Computed values

When MgHf3S6 [C2/m] is calculated with PBEsol, the V/N is 20.0 Å³/atom.